Computed values

Ga2AlSb3 (Cm), neutral Ga-on-Al antisite, 30-atom cell, from the pure elements / PBEsol+D3 (remark: doubtful: it includes the strain energy of another functional's geometry) / defect formation energy: -0.02 eV
ordered NbAs0.5P0.5 (Imm2, #44), neutral vacant Nb site (Va_Nb) (next to 4 As and 2 P), biaxially strained by +2% in the (001) plane (tetragonal {001}), cell of 36 atoms, relative to the elemental phases / GGA-PBEsol (remark: doubtful: it includes the strain energy of another functional's geometry) / defect formation energy: 4.18 eV
ordered HfS0.5Se0.75Te0.75 (P3m1, #156), neutral Te antisite on the Se site (Te_Se) (site 2 of 3), 36-site supercell, all Δμ = 0 relative to the elemental phases / optB88-vdW (remark: doubtful: it includes the strain energy of another functional's geometry) / defect formation energy: 1.06 eV
Ir-Al compound Ir3Al (Pm-3m, #221), neutral Ir antisite on the Al site (Ir_Al), 32-atom supercell, Ir-rich conditions / TPSS (remark: doubtful: it includes the strain energy of another functional's geometry) / defect formation energy: -0.63 eV
TiZrCN (R3m, #160), neutral vacant Ti site (Va_Ti), 28-site supercell, all Δμ = 0 relative to the elemental phases / TPSS (remark: doubtful: it includes the strain energy of another functional's geometry) / defect formation energy: 6.08 eV
Mo2VReS8 (Pmm2), neutral Mo-on-S antisite (next to 2 Mo and 1 Re), 24-atom cell, from the pure elements / PET-OMat-S (machine-learned potential) (remark: doubtful: it includes the strain energy of another functional's geometry) / defect formation energy: 2.68 eV
titanium disulfide (TiS2), neutral vacant S site (Va_S) in a sheet, 48-atom supercell, Ti-rich conditions / r²SCAN (remark: doubtful: it includes the strain energy of another functional's geometry) / defect formation energy: -0.62 eV
ordered Ta0.4Nb0.6N (P-6m2, #187), neutral vacant Nb site (Va_Nb) (site 2 of 2), 40-site supercell, all Δμ = 0 relative to the elemental phases / GGA-PBE / defect formation energy: 3.55 eV
Ge (R-3m), neutral F interstitial, under +2% of biaxial strain in the (111) plane, 32-atom cell, from the pure elements / r²SCAN (remark: doubtful: it includes the strain energy of another functional's geometry) / defect formation energy: -1.94 eV
D019 Ti3Sn (P63/mmc), neutral Sn vacancy, 24-atom cell, Sn-rich / LDA (remark: doubtful: it includes the strain energy of another functional's geometry) / defect formation energy: 4.26 eV
niobium tungsten oxide NbWO4 (P-6m2, #187), neutral vacant Nb site (Va_Nb), 24-site supercell, all Δμ = 0 relative to the elemental phases / LDA (remark: doubtful: it includes the strain energy of another functional's geometry) / defect formation energy: 3.82 eV
ordered Ta0.25Nb0.75Se2 (P3m1, #156), neutral Ta interstitial (Ta_i), 36-site supercell, all Δμ = 0 relative to the elemental phases / optB88-vdW (remark: doubtful: it includes the strain energy of another functional's geometry) / defect formation energy: -0.26 eV
magnesium cadmium zinc oxide MgCd2Zn3O6 (P3m1, #156), neutral Zn interstitial (Zn_i), 36-site supercell, all Δμ = 0 relative to the elemental phases / GGA-PBE / defect formation energy: 1.73 eV
ordered In0.5Ga0.25Al0.25P (Cm, #8), neutral vacant P site (Va_P) (site 7 of 8), 32-site supercell, all Δμ = 0 relative to the elemental phases / MACE-MPA-0 (machine-learned potential) / defect formation energy: 1.80 eV
ordered Si0.5Ge0.5 (P3m1, #156), neutral vacant Ge site (Va_Ge) (site 1 of 4), 32-atom supercell, Ge-rich conditions / SCAN (remark: doubtful: it includes the strain energy of another functional's geometry) / defect formation energy: 3.72 eV
BiSbSeTe2 (P1), neutral Se vacancy (next to 2 Bi and 1 Sb), 30-atom cell, from the pure elements / r2SCAN+D3(BJ) (remark: doubtful: it includes the strain energy of another functional's geometry) / defect formation energy: 1.66 eV
scandium niobium indium carbide ScNbInC (P63mc, #186), neutral vacant Nb site (Va_Nb), 32-site supercell, all Δμ = 0 relative to the elemental phases / MACE-MPA-0 (machine-learned potential) / defect formation energy: 3.65 eV
Al7P4As3 (R3m), neutral P vacancy (site 2 of 4), 42-atom cell, from the pure elements / PBE+D3(BJ) (remark: doubtful: it includes the strain energy of another functional's geometry) / defect formation energy: 4.33 eV
ordered KTa0.5Nb0.5O3 (P4/mmm, #123), neutral vacant K site (Va_K), 30-site supercell, all Δμ = 0 relative to the elemental phases / GGA-PBE (remark: doubtful: it includes the strain energy of another functional's geometry) / defect formation energy: 4.00 eV
In3GaAl2Sb6 (P-4m2), neutral Sb vacancy (site 3 of 3), 24-atom cell, from the pure elements / GGA-PBE / defect formation energy: 2.49 eV
ordered YSc0.5Ga0.5N2 (R3m, #160), neutral O interstitial defect (O_i), 32-site supercell, all Δμ = 0 relative to the elemental phases / GGA-PBEsol / defect formation energy: -0.16 eV
PtCu3Al6 (P3m1), neutral Cu vacancy (site 2 of 3), 30-atom cell, from the pure elements / PET-OMat-S (machine-learned potential) / defect formation energy: 0.60 eV
tantalum niobium carbide TaNbC (P3m1, #156), neutral O interstitial defect (O_i), 27-site supercell, all Δμ = 0 relative to the elemental phases / LDA (remark: doubtful: it includes the strain energy of another functional's geometry) / defect formation energy: -3.80 eV
ZrPCl (P3m1), neutral Cl vacancy, under +0.8% of biaxial strain in the (0001) plane, 27-atom cell, from the pure elements / SevenNet-l3i5 (machine-learned potential) (remark: doubtful: it includes the strain energy of another functional's geometry) / defect formation energy: 3.15 eV
W4S3Se5 (P3m1), neutral W vacancy (site 1 of 4), 36-atom cell, from the pure elements / PBE+D3(BJ) / defect formation energy: 5.29 eV
Cu4NH (P-42m), neutral N vacancy, under +1.2% of biaxial strain in the (001) plane, 24-atom cell, from the pure elements / GGA-PBEsol / defect formation energy: -1.29 eV
Al4AsSb3 (I-42m), neutral Sb-on-As antisite, 32-atom cell, from the pure elements / PET-OMat-S (machine-learned potential) / defect formation energy: 0.66 eV
ordered In0.5Ga0.5N (P3m1, #156), neutral vacant Ga site (Va_Ga) (site 2 of 2), 32-site supercell, all Δμ = 0 relative to the elemental phases / PET-OMat-S (machine-learned potential) / defect formation energy: 6.16 eV
ordered MoS0.5Se1.5 (P3m1, #156), neutral vacant Mo site (Va_Mo) (next to 3 S and 3 Se), 24-site supercell, all Δμ = 0 relative to the elemental phases / PBE+D3(BJ) / defect formation energy: 5.82 eV
magnesium oxide (MgO) (Fm-3m, #225), neutral vacant O site (Va_O), 54-atom supercell, Mg-rich conditions / LDA (remark: doubtful: it includes the strain energy of another functional's geometry) / defect formation energy: 1.21 eV
ordered Hf0.5Ti0.5IrSi2 (Pm, #6), neutral vacant Si site (Va_Si) (site 3 of 4), 32-site supercell, all Δμ = 0 relative to the elemental phases / GGA-PBEsol / defect formation energy: -0.35 eV
Ti-W compound TiW (P21/m, #11), neutral vacant W site (Va_W), 32-atom supercell, Ti-rich conditions / r²SCAN / defect formation energy: 3.23 eV